First-principles data

## interface-adjacent O vacancy for o-HfO<sub>2</sub>(100) on a-Al<sub>2</sub>O<sub>3</sub>, 3-coordinated site (all Al) in amorphous Al<sub>2</sub>O<sub>3</sub>, 5.1 Å away from interface 2
HISS results
remark: one site in one model; a metastable level in HSE06; a lower structure may be missing; the same calculation in HSE06 missed its lab check
thermodynamic transition level (+2/+1) with respect to the valence band maximum of orthorhombic HfO<sub>2</sub>: 4.10 eV

## a 6-atom Mo cluster on bare Si0.5Ge0.5(100), with buckled dimers (p(2×2))
r2SCAN+rVV10 results
remark: this method missed its lab check; reactions weren't searched for, so a lower one may exist
relative energy of the surface-bond-cleaving geometry versus the lowest-lying intact geometry: -1.22 eV